Calculated properties

r²SCAN with HSE06 band edges predicts that antisite S on the Zn sublattice in ordered Cd₀.₅Zn₀.₅S (Pna2₁) has a spectral width of the emission at T = 300 K (h⁺ capture, initial q = -1) of 0.53 eV.
r²SCAN with HSE06 band edges gives a native S interstitial in MgAl₂S₄ (Pnma) (growth conditions giving the lowest defect formation energy) a ΔHf (EF = E_VBM + Eg/2) of 2.11 eV.
HSE06 gives interstitial F next to interstitial F in monoclinic ZrO2 (P21/c) (remark: the host may rearrange around F_i–F_i(0); the host may rearrange around F_i(0); F_i can rearrange into a lower defect) a binding energy Eb (energy released on pairing) for Fᵢ⁰ + Fᵢ⁰ -> (Fᵢ-Fᵢ)⁰ of 1.72 eV.
r²SCAN+rVV10 predicts that the (010) surface of Zn₃Te₂Se (Cc) (Zn₂TeSe termination above Zn₂TeSe, from the bulk band edges) has a conduction band minimum below the vacuum level of 3.8 eV.